Q: What does r2SCAN give for hexagonal wurtzite GaN ((0001) thin film under -1% biaxial strain) (remark: not checked against measurements)?
A: The longitudinal sound speed along c at open circuit is 8.27 km/s.

Q: What does r²SCAN ΔSCF on r²SCAN+rVV10 geometries give for a Cl atom (bonded to Si, and to Ir of the surface) of intact adsorbed Si2Cl6 on O-covered Ir(111) (0.25 ML, fcc sites, 2×2) (adsorbed at an areal density of 0.98/nm²) (remark: not checked against measurements; at best metastable, as a reacted form is lower)?
A: The core-level Cl 2p3/2 binding-energy shift (relative to Cl bonded to Si in gaseous Si2Cl6, after adding the adsorbate-free surface's work function) is -1.15 eV, the initial-state part of the Cl 2p3/2 shift (relative to Cl bonded to Si in gaseous Si2Cl6, after adding the adsorbate-free surface's work function) is 1.07 eV and the final-state (screening) part of the Cl 2p3/2 shift (relative to Cl bonded to Si in gaseous Si2Cl6, after adding the adsorbate-free surface's work function) is -2.22 eV.

Q: What does r2SCAN give for copper substituting for gallium near the interface of amorphous Al2O3 on amorphous InGaZnO4 (1.9 Å into the a-InGaZnO4 from interface 1) (remark: one site in one model; shallow levels aren't counted; includes a wider rearrangement of the stack; its depth differs with its charge)?
A: The stable charge with the Fermi level at the VBM of amorphous InGaZnO4 is 2 e and the stable charge with the Fermi level at the CBM of amorphous InGaZnO4 is -1 e.

Task: estimate the LAK on r²SCAN geometries result for an O atom (bonded to 1 In, 1 Ga and 1 Zn; 2.85 Å from the defect) at an O vacancy holding two H (charge +2; as one H on metal and a hydroxyl; the missing O was bonded to 2 In, 1 Ga and 1 Zn; nearest metals In at 2.0 Å, Zn at 2.1 Å, Ga at 2.3 Å, In at 2.8 Å and Zn at 3.2 Å) in amorphous InGaZnO4 (remark: such values missed their lab check; a learned potential made the glass).
Answer: quadrupole coupling C_Q of ¹⁷O 4.44 MHz

Task: estimate the HSE06 on r²SCAN+rVV10 geometries result for antipolar orthorhombic (Pbca) ZrO2 with La on 6.25% of the cation sites, Y on 6.25% of the cation sites and compensating vacancies on 3.12% of the O sites (stress-free, one quasi-random Zr28La2Y2O62 cell) (remark: not checked against measurements; the polar phase is strongly distorted).
Answer: energy relative to the polar Pca21 phase 2.3 meV per formula unit

Task: estimate the r2SCAN result for an extra Mo atom in hydrogenated amorphous silicon nitride (SiN:H) with 20% H (charge 0, mean over cells' lowest sites) (remark: the glass is a bond-switching model).
Answer: Bader charge of Mo 1.21 e and net spin moment 1.5 μB

Q: What does r²SCAN+rVV10 give for a single Hf adatom on Ni(111) (remark: this method missed its lab check on metal adatoms)?
A: The adsorption energy from the free atom (negative if bound) is -6.633 eV.

Task: estimate the r2SCAN result for Hf0.5Zr0.5O2 in the monoclinic P21/c phase with cation-site fractions of 12.5% Al and 6.25% Ce and a compensating O-site vacancy fraction of 3.12% (stress-free, Hf13Zr13Al4Ce2O62 SQS supercell, one configuration) (remark: not checked against measurements).
Answer: energy relative to the polar Pca21 phase -53.0 meV per formula unit

Task: estimate the r²SCAN-D4//PBE0-D3(BJ) result for the gas-phase reaction GeCl3(SMe) → GeCl3 + SMe (remark: not checked against measurements).
Answer: bond dissociation enthalpy at 298 K 278.7 kJ/mol

Task: estimate the rev-vdW-DF2 result for Br2 on θ = 0.25 ML O (hcp hollows, 2×2) on Ru(0001) (coverage 0.99 per nm², reacted: split into 2 × Br (on Ru), 1 Br-Br bond opened) (remark: not checked against measurements).
Answer: reactive adsorption energy from the gas (negative if exothermic) -3.88 eV

Q: What does ωB97X-D3(BJ) give for the transition state of the gas-phase protolysis Ru(C2H5)Cp(CO)2 + HI → RuCpI(CO)2 + C2H6 (on the S = 0 spin surface)?
A: The magnitude of the imaginary frequency is 1241 cm-1, the Ru-H distance (additional bond between the two reactants) is 1.95 Å, the Ru-H Mayer bond order (additional bond between the two reactants) is 0.19 and the total Hirshfeld charge on the first reactant's atoms is 0.37 e.

Q: What does ωB97M-V//ωB97X-D3(BJ) give for the F⁻ + HCHO⁺ ion-pair channel of gas-phase CH2FO under electron impact (parent molecule: fluoromethoxy radical) (remark: not checked against measurements)?
A: The thermochemical threshold energy at 0 K is 9.32 eV.

Task: estimate the r²SCAN with HSE06 band edges + a hydrogenic model with r²SCAN's band mass result for the platinum interstitial in bixbyite In2O3 (space group Ia-3) (growth conditions chosen to minimise the dopant's formation energy, Pt chemical potential 0 eV referenced to the element) (remark: a lower state may be missing; not checked against measurements).
Answer: formation energy with Fermi level at valence band top (charge +1) 2.65 eV and formation energy with Fermi level at valence band top (charge 0) 5.23 eV

Task: estimate the CCSD(T)//ωB97X-D3(BJ) result for SbO⁺ formation from gas-phase SbO2 (e⁻ + SbO2 → SbO⁺ + O + 2e⁻) (remark: not checked against measurements).
Answer: thermochemical threshold energy at 0 K 10.97 eV

Q: What does rev-vdW-DF2//r²SCAN+rVV10 give for the removal of one surface atom as PtCl(g) on Pt(111) surface carrying 7.5 adsorbed chlorine atoms per nm², with no termination before adsorption (0.80 nm² surface cell) (remark: not checked against measurements; an upper bound)?
A: The removal energy (at the easiest site found, with any ligands taken from the surface) is 5.14 eV.

Q: What does HSE06 give for polar Pca2₁ ZrO2 with cation-site fractions of 6.25% La and 6.25% Nb (stress-free, Zr28La2Nb2O64 SQS supercell, one configuration) (remark: not checked against measurements)?
A: The lattice constant a is 5.297 Å, the lattice constant b is 5.092 Å and the lattice constant c is 5.117 Å.

Task: estimate the HSE06 result for full-Heusler Ni2ZrGa (r2SCAN lattice parameters and atomic positions) (remark: the lattice has imaginary phonons at 295 K in one or more functionals).
Answer: ballistic conductance per area (across the (001) plane) 0.638 ×10¹⁵ S/m², ballistic conductance per area (across the (110) plane) 0.686 ×10¹⁵ S/m² and ballistic conductance per area (across the (111) plane) 0.724 ×10¹⁵ S/m²

Task: estimate the rev-vdW-DF2 with HSE06 band edges result for a rhenium-for-silicon substitution in quartz (SiO2) (space group P3_221) (Δμ_i = 0 for all elements, relative to the elemental phases) (remark: not checked against measurements).
Answer: formation energy with Fermi level in mid gap 7.53 eV and most stable charge with Fermi level in mid gap 0.00 e

Q: What does PBEsol on r²SCAN+rVV10 geometries give for r-TiO2 (rutile phase) ((101) film at -2% biaxial strain, space group P21/c, the ideal rutile cell's axes) (remark: this method missed its lab check)?
A: The optical permittivity along a is 7.57, the optical permittivity along b is 7.48 and the optical permittivity along c is 8.73.

Q: What does scalar-relativistic r²SCAN give for an isolated Ti⁰–Pb⁰ atom pair (lowest electronic state found, unrestricted calculation)?
A: The net number of unpaired spins (2.2 Å apart) is 4 and the net number of unpaired spins (2.4 Å apart) is 4.

Task: estimate the r²SCAN with HSE06 band edges result for the tungsten interstitial in Ta3N5 (space group Cmcm) (growth conditions chosen to minimise the dopant's formation energy, W chemical potential 0 eV referenced to the element) (remark: a lower state may be missing; not checked against measurements).
Answer: formation energy with Fermi level at valence band top (charge +4) -4.66 eV, formation energy with Fermi level at valence band top (charge +3) -3.17 eV and formation energy with Fermi level at valence band top (charge +2) -1.68 eV

Q: What does transition-state theory on rev-vdW-DF2//r²SCAN+rVV10 give for the reaction Ru(acac)2(CO)2 → Ru(acac)2(CO)* + CO (Ru(acac)2(CO)2 = bis(acetylacetonato)dicarbonylruthenium) on AlN(0001) with a mixed 3:1 NH2:NH3 termination, one group on every top Al atom (lateral cell area 1.00 nm², under 10 Pa of gas) (remark: this method missed its lab check on sticking probabilities; crowded by its periodic images; the polar slab has an unscreened field; with estimated vibrations)?
A: The log10 of the net rate per site in s⁻¹, ignoring competing reactions (150 °C) is -23.3, the log10 of the net rate per site in s⁻¹, ignoring competing reactions (250 °C) is -19.7, the log10 of the net rate per site in s⁻¹, ignoring competing reactions (350 °C) is -17.2 and the log10 of the net rate per site in s⁻¹, ignoring competing reactions (450 °C) is -15.3.

Task: estimate the ωB97X-D3(BJ) result for gaseous HfCl3(dmp)⁺ (doublet, cation of: trichloro(3-dimethylaminopropyl)hafnium).
Answer: zero-point energy 4.668 eV

Q: What does r2SCAN give for β-Ga2O3 (C2/m) with Ce on 4.17% of the Ga sites (1.6×10²¹ cm⁻³) (periodic array of neutral dopants, site beside 6 O, at the undoped r2SCAN lattice, a competing form, moved to the site beside 4 O, site symmetry m) (remark: not checked against measurements)?
A: The energy relative to the preferred form with site symmetry m is 0.64 eV, the mean nearest-neighbor distance of Ce is 2.134 Å, the shortest nearest-neighbor distance of Ce is 2.111 Å, the longest nearest-neighbor distance of Ce is 2.167 Å, the displacement of Ce from the lattice site is 0.02 Å and the magnetic moment per dopant is 0.82 μB.